DFT results

Calculations on the gas-phase dissociative ionization e⁻ + CH2Cl2 → CH2Cl + Cl⁺ + 2 e⁻ with PBE0-D3(BJ)//ωB97X-D3(BJ) yield a thermochemical threshold Eth(0 K) of 16.27 eV.
Calculations on the mean line of the regular O atoms inside the amorphous SiO2 on the channel's upper face in a stack of HfO2/SiO2 on Si(001) (model 2) with PBEsol on HSE06 geometries (remark: one small model of the interface) yield a site-to-site standard deviation of the initial-state O 1s binding energy shift of 0.13 eV.
Calculations on Al replacing Ru at the coincidence heterointerface of RuAl(110) and the Ta-terminated (0001) face of WC-prototype TaN (TaN strained 1.6% and -0.5% to fit a 6:10 surface-cell match at 24.7°, antisite density one per 1.51 nm²) with DFT (PBEsol) (remark: not checked against measurements; an idealized interface, with no sites tried inside the TaN) yield a ΔE_seg for the lowest-energy segregation site, bulk RuAl substitutional reference (negative = attractive) of -0.02 eV.
With DFT (r2SCAN), we obtain for O_i in an amorphous-SiO2 stack bounded by W(110) electrodes, with 1.8 more O atoms per nm² (8.6 Å from the electrode's outer plane at interface 2, in the amorphous SiO2, 8.8×10¹³ per cm²) (remark: one site in one model; a lone defect's would differ; only one void was searched; not checked against measurements) an E_f(EF,electrode) relative to molecular O2 of 0.79 eV.
Calculations on the reaction CH3OH* → CH3* + OH* on Ir(111) precovered with 1.9 (EtCp) per nm² (1.61 nm² cell) with r²SCAN+rVV10//rev-vdW-DF2 (remark: the same calculation in rev-vdW-DF2 missed its lab check on clean surfaces' barriers; it binds differently on the clean surface; the clean surface's cell may differ in width) yield a change in apparent activation energy relative to the clean surface, both measured from the gas phase of -0.13 eV.
Calculations on Mo(CH3C(CH2)(CH3)N)((CH3)3CN)(N(CH3)2)2 adsorbed on Mo(110) with rev-vdW-DF2 (remark: some starts fell apart, so it may be short-lived) yield a max. Mo-N bond length (adsorbate) of 2.23 angstrom and a max. C-N bond length (adsorbate) of 1.53 angstrom.
With r²SCAN+rVV10, we obtain for Ru_3/NH-TiN(111) (full NH layer on the next N sites) (remark: an idealized termination; this method missed its lab check; reactions weren't searched for, so a lower one may exist) a ΔE (surface-bond-breaking vs lowest-energy intact configuration) of -1.90 eV.
Calculations on the gas-phase ligand exchange Nb(CH3)3Cl2 + BH3 → NbH(CH3)3Cl + BH2Cl with ωB97X-D3(BJ) yield a d(Nb–H) of the new bond in the first product of 1.72 angstrom, a MBO of the newly formed Nb–H bond in product 1 of 0.94 and a Hirshfeld partial charge on the Nb atom of the first product of 0.75 e.
With DFT (r2SCAN), we obtain for CoSi2 (space group Fm-3m, cubic) (CaF2-type, under uniaxial tensile stress along [210]) (remark: past the first instability in r2SCAN) a transverse strain ε_[001] under an applied tensile strain of 27.5% of -7.7 %, a transverse strain ε_[001] under an applied tensile strain of 30% of -8.0 %, a transverse strain ε_[001] under an applied tensile strain of 32.5% of -8.2 %, a transverse strain ε_[001] under an applied tensile strain of 35% of -8.5 %, a transverse strain ε_[001] under an applied tensile strain of 37.5% of -8.7 % and a transverse strain ε_[001] under an applied tensile strain of 40% of -8.9 %.
With HSE06 on r²SCAN geometries, we obtain for a Zn atom (bonded to 5 O; 2.49 Å from the defect) at interstitial H (charge +1; as a hydroxyl; nearest metals Ga at 2.3 Å, Zn at 2.5 Å, Zn at 2.5 Å, In at 2.6 Å and Zn at 2.7 Å) in amorphous form of InGaZnO4 (remark: such values missed their lab check; a learned potential made the glass) a QCC C_Q for Zn-67 of 22.8 MHz.
With r²SCAN+rVV10//rev-vdW-DF2, we obtain for scission of surface-bound CH3C(C)CCH into surface-bound CH3CC and CHC on Ru(0001) (remark: not checked against measurements) a reaction energy for separately adsorbed reactants and products of -0.05 eV.
With B2GP-PLYP-D3(BJ)//ωB97X-D3(BJ), we obtain for the gas-phase ion-pair formation e⁻ + Zr(NMe2)2(OH) → Zr(NMe2)(OH)⁺ + NMe2⁻ + e⁻ (remark: not checked against measurements) a thermochemical threshold Eth(0 K) of 9.19 eV.
Calculations on the band of the umbrella of CH3 bonded to Si (mixed with the Si-C stretch of CH3 bonded to Si; 8 modes per cell) on α-cristobalite SiO2(101) with 4.9 Si-CH3 per nm² (1.6 nm² cell) with r²SCAN+rVV10 (remark: such values missed their lab check in r2SCAN+rVV10) yield a lower end of the band's harmonic frequency range of 1264 cm⁻¹, a harmonic wavenumber of the highest mode in the band of 1284 cm⁻¹, an ω_harm for an E-field along the surface normal of 1284 cm⁻¹ and an IR frequency in the harmonic approximation, with the E-field along the surface of 1264 cm⁻¹.
With r²SCAN + Boltzmann transport with a constant mean free path, we obtain for LaPtIn (space group P-62m, hexagonal) (at the r2SCAN equilibrium geometry) (remark: not checked against measurements) an orbital MR (B ⊥ I, Bλ = 100 T nm, three-axis average) of 2.6 %, an orbital MR (B ⊥ I, Bλ = 1000 T nm, three-axis average) of 67 %, an ordinary (orbital) longitudinal magnetoresistance averaged over three axes at a field–mean-free-path product of 100 T nm of 1.4 % and an ordinary (orbital) longitudinal magnetoresistance averaged over three axes at a field–mean-free-path product of 1000 T nm of 25 %.
With transition-state theory on rev-vdW-DF2//r²SCAN+rVV10, we obtain for the reaction SiH2Cl* → SiHCl* + H* (decomposition of an adsorbed fragment; the group's H moves to a surface Si atom that is two bonds from its site, and its Si atom bonds to a surface Si atom that is bonded to its site) at two neighbouring rebonded atoms at a step's foot (Si-SiH2Cl and Si-Cl) on otherwise clean Si(001)-(2×1) with rebonded SB step edges (lateral cell area of 4.73 nm²) (remark: r2SCAN+rVV10 missed its lab check on barriers; a bare dimer is flat rather than buckled in some state; its electronic state is in doubt; the steps were kept buckled, though a level form with spins is lower in some methods) a log10[k(400 °C)/s⁻¹] of 8.6, a log10[k(600 °C)/s⁻¹] of 9.6, a log10[k(800 °C)/s⁻¹] of 10.2 and a log10[k(1000 °C)/s⁻¹] of 10.7.
Calculations on interstitial Ta (Ta_i) in 1T-HfS2 (space group P-3m1, trigonal) with r²SCAN+rVV10 (remark: this charge state isn't settled) yield a distance between Ta and its nearest neighbor S in the +3 charge state of 2.50 angstrom.